| crystal | space group | theory | remark | result |
|---|---|---|---|---|
| Sc3Zr3FeSb2 | P-62m | DFT (r2SCAN) | - | V/N 21.5 Å³ per atom |
| thorium rhodium silicide (ThRh₂Si₂) | I4/mmm | DFT (r2SCAN) | - | elastic stiffness C11 275 GPa; elastic stiffness C12 122 GPa; elastic stiffness C13 132 GPa; elastic stiffness C33 269 GPa; elastic stiffness C44 113 GPa; elastic stiffness C66 127 GPa |
| intermetallic AgAu₁₄Bi | P4/mmm | DFT (r2SCAN) | - | formation energy 0.03 eV atom⁻¹ |
| rubidium yttrium iron bromide (RbYFeBr₆) | C2 | hybrid DFT (HSE06) | - | maximum magnitude of the atomic-sphere moment μ(Fe) 3.65 μ_B |
| NiCoAs₂S₂ | P2₁ | DFT (r2SCAN) | - | Ni-site V_zz -2.05 ×10²¹ V/m²; quadrupole asymmetry parameter for nickel 0.19; absolute value of eQV_zz/h at the nickel nucleus 8.05 MHz; highest Ni NQR frequency 4.05 MHz; Co-site V_zz -2.19 ×10²¹ V/m²; quadrupole asymmetry parameter for cobalt 0.15 |
| intermetallic La₂RhZn₃Ga₄ | P4̄m2 | DFT (r2SCAN) | - | width of the hyperbolic frequency range 0.00 eV; average imaginary part of the interband relative permittivity (800–2500 nm) 36 |
| intermetallic Rh₃IrSn₄ | Pm | DFT (r2SCAN) | - | color coordinate L* 79; redness (a*) -1; CIELAB b* 6; C* (CIELAB color) 6 |
| C₁₁H₁₁N₃O₄ | P1̄ | r2SCAN+rVV10 | - | elastic stiffness C11 23.8 GPa; elastic stiffness C12 10.7 GPa; elastic stiffness C13 3.6 GPa; elastic stiffness C22 50.0 GPa; elastic stiffness C23 10.4 GPa; elastic stiffness C33 54.4 GPa |
| hafnium zinc carbide (Hf₄ZnC₂) | Cmcm | DFT (r2SCAN) | - | average atomic basin volume of hafnium from Bader analysis 14.4 Å^3; average atomic basin volume of zinc from Bader analysis 22.6 Å^3; average atomic basin volume of carbon from Bader analysis 14.7 Å^3 |
| intermetallic Ce₂Rh₂Ga | C2/c | DFT (r2SCAN) | - | volume scaling exponent of the magnetic moment 2.01; modulus of hydrostatic compression 85.4 GPa |
| YAlCO | P6₃mc | DFT (r2SCAN) | - | valence-band hole effective mass within the ab plane 0.71 mₑ; m_h* (∥ c) 3.4 mₑ |
| rubidium phosphide (Rb₅P₄) | C2/m | hybrid DFT (HSE06) | - | calculated bandgap 0.66 eV |
| Ag₄TeSe | C2/c | DFT (r2SCAN) | - | 4d orbital population per Ag atom (occupied states) 9.9; E_F-referenced center of mass of the occupied Ag 4d partial DOS -4.31 eV; 5s orbital population per Te atom (occupied states) 1.8; E_F-referenced center of mass of the occupied Te 5s partial DOS -11.74 eV; 5p orbital population per Te atom (occupied states) 4.8; E_F-referenced center of mass of the occupied Te 5p partial DOS -3.17 eV |
| Nb₃SbTe₃ | P6₃/m | r2SCAN+rVV10 | - | elastic stiffness C11 107 GPa; elastic stiffness C12 41.2 GPa; elastic stiffness C13 57.4 GPa; elastic stiffness C33 126 GPa; elastic stiffness C44 63.6 GPa |
| Hf₂ON₂ | P1 | DFT (r2SCAN) | - | atomization energy per atom with SOC 7.35 eV atom⁻¹ |
| potassium sodium bismuth chloride (KNaBi₂Cl₈) | P2/m | r2SCAN+rVV10 | - | first-neighbor distance r(Bi–Cl) 2.66 Å; first-neighbor distance r(Na–Cl) 2.73 Å; first-neighbor distance r(K–Cl) 2.99 Å |
| scandium zirconium nickel telluride (Sc₃Zr₃NiTe₂) | P6̄2m | DFT (r2SCAN) | - | elastic stiffness C11 175 GPa; elastic stiffness C12 68.8 GPa; elastic stiffness C13 63.4 GPa; elastic stiffness C33 167 GPa; elastic stiffness C44 77.8 GPa |
| cesium neodymium protactinium selenide (Cs₂Nd₂PaSe₆) | C2/m | hybrid DFT (HSE06) | 4f levels left out | calculated E_g (direct) 2.02 eV |
| BaSrCu₃AmO₇ | Pmm2 | r2SCAN+U | - | total magnetic moment per atom 0.00 μB per atom |
| Tl₈SeI₃Cl₃ | R3̄m | r2SCAN+rVV10 | - | V/N 38.4 Å³ per atom |
| K3CdNi2F9 | P-3m1 | r2SCAN+U | - | first-neighbor distance r(Ni–F) 1.99 Å; first-neighbor distance r(Cd–F) 2.19 Å; first-neighbor distance r(K–F) 2.87 Å |
| calcium magnesium sulfide (CaMgS₂) | R3̄m | DFT (r2SCAN) | - | V/N 20.2 Å³ per atom |
| KB₄O₆F | Cc | DFT (r2SCAN) | - | valence-band separation E_v1 − E_v2 0.00 eV |
| BaCu₄TiO(PO₄)₄ | P4/nmm | r2SCAN+U | - | formation energy -2.28 eV atom⁻¹ |